DFT results

BLYP run on Rb3TlCl4 (No. 139), +1.5% biaxial strain in the (100) plane finished: theoretical band-gap energy = 3.90 eV